Calculated properties

compound; functional; remark; result
Σ7 (321)[-111] symmetric tilt grain boundary in rock-salt TaC; r²SCAN; -; radius of the largest interstitial hole, to the nearest nucleus 2.37 Å
Σ19 (32-50)[0001] symmetric tilt grain boundary in hcp Ru; r²SCAN; a lower structure may exist; radius of the largest interstitial hole, to the nearest nucleus 2.03 Å
Σ3 (110)/(114)[1-10] asymmetric tilt grain boundary in L12 Al3Sc; r²SCAN; a lower structure may exist; radius of the largest interstitial hole, to the nearest nucleus 2.19 Å
Au-rich antiphase boundary on (1 1 1) with displacement vector 1/2[1 0 0] in fluorite AuAl2; r²SCAN; -; radius of the largest empty sphere, measured to the nearest nucleus 2.60 Å
Σ67 (337)[1-10] symmetric tilt grain boundary in fluorite CoSi2; r²SCAN; "may include another fault beside the boundary; a lower structure may exist; may depend on the cell's size"; radius of the largest interstitial hole, to the nearest nucleus 2.34 Å
C11b WSi₂ (213) twin boundary; r²SCAN; -; radius of the largest interstitial hole, to the nearest nucleus 1.92 Å
Σ51 (117)[1-10] symmetric tilt grain boundary in rock-salt TiC; r²SCAN; -; radius of the largest interstitial hole, to the nearest nucleus 2.34 Å
Σ77 (8-23)[11-2] symmetric tilt grain boundary in CsCl-type NiAl; r²SCAN; -; radius of the largest interstitial hole, to the nearest nucleus 2.08 Å
Σ3 (112)[1-10] symmetric tilt grain boundary in CsCl-type IrAl; r²SCAN; -; radius of the largest interstitial hole, to the nearest nucleus 1.90 Å
asymmetric 54.0° grain boundary (-2 -11 8)/(-4 -1 2) (Σ63) in bcc Mo; r²SCAN; -; radius of the largest empty sphere, measured to the nearest nucleus 2.14 Å
the Σ9 (114)[1-10] symmetric tilt grain boundary in rock-salt TiN; r²SCAN; -; radius of the largest interstitial hole, to the nearest nucleus 2.43 Å
Σ13 (001) twist grain boundary in fcc Rh; r²SCAN; -; radius of the largest interstitial hole, to the nearest nucleus 2.09 Å
Σ9 [11̄0] (552)/(1̄1̄2) ATGB in fcc Cu; r²SCAN; may depend on the cell's size; radius of the largest interstitial hole, to the nearest nucleus 2.07 Å
Σ25 (430)[001] symmetric tilt grain boundary in rock-salt ZrN; r²SCAN; may depend on the cell's size; radius of the largest interstitial hole, to the nearest nucleus 2.32 Å
Re (hcp) bicrystal with a (224̄3) symmetric tilt boundary, rotation axis [11̄00]; r²SCAN; may depend on the cell's size; radius of the largest interstitial hole, to the nearest nucleus 2.16 Å
fcc Al Σ5 (430)/(100)[001] ATGB; r²SCAN; -; radius of the largest interstitial hole, to the nearest nucleus 2.30 Å
asymmetric (5̄ 5 6̄)/(1̄ 1 4̄) interface between θ-CuAl₂ grains misoriented by 28°; r²SCAN; -; radius of the largest empty sphere, measured to the nearest nucleus 2.14 Å
Σ29 (423)[11-2] symmetric tilt grain boundary in diamond-cubic Si; r²SCAN; -; radius of the largest interstitial hole, to the nearest nucleus 2.79 Å
the Σ55 (9-52)[11-2] symmetric tilt grain boundary in bcc Nb; r²SCAN; -; radius of the largest interstitial hole, to the nearest nucleus 2.10 Å
the Σ65 (970)[001] symmetric tilt grain boundary in bcc W; r²SCAN; -; radius of the largest interstitial hole, to the nearest nucleus 2.04 Å
a fault with a vector of about [0.58 -0.66 0.5], which began as the Rh-rich antiphase boundary on (2 1 0) with displacement vector 1/2[1 -1 1] in CsCl-type RhAl; r²SCAN; it slid to another displacement vector as it relaxed; radius of the largest empty sphere, measured to the nearest nucleus 1.84 Å
asymmetric 48.9° grain boundary (1 -4 0)/(-10 -2 7) (Σ51) in L12 Al3Lu; r²SCAN; -; radius of the largest empty sphere, measured to the nearest nucleus 2.40 Å
Zr (hcp) bicrystal with a (303̄2) symmetric tilt boundary, rotation axis [12̄10]; r²SCAN; "r2SCAN puts another bulk phase lower; a lower structure may exist; may depend on the cell's size"; radius of the largest interstitial hole, to the nearest nucleus 2.29 Å
asymmetric 48.2° grain boundary (5 -7 1)/(-1 -1 1) (Σ15) in L12 Zr3Al; r²SCAN; -; radius of the largest empty sphere, measured to the nearest nucleus 2.25 Å